{"compound": "a-InGaZnO4", "system": "Zn atom (bonded to 4 O; 3.92 Å from the defect) at an O vacancy (charge 0; the missing O was bonded to 1 In and 3 Zn; nearest metals In at 1.6 Å, Zn at 1.8 Å, Zn at 2.2 Å, Zn at 2.6 Å and In at 3.2 Å)", "method": "DFT (r2SCAN)", "remark": "not checked against measurements; a learned potential made the glass; with the core hole its sign may differ", "Zn 1s binding energy shift without final-state effects, relative to the Zn average in the defect-free film [eV]": 0.10, "initial-state Zn 1s core-level shift (CLS) from the same atom's binding energy in the pristine structure [eV]": 0.05}